Computed values

When CuInP2Se6 monolayer, CuInP2S6 structure type (+2% equibiaxial strain, uniform 180° polarization switching, no cell relaxation) is calculated with r²SCAN+rVV10 (remark: not checked against measurements), the energy barrier for polarization switching is 151.33 meV per 10-atom cell.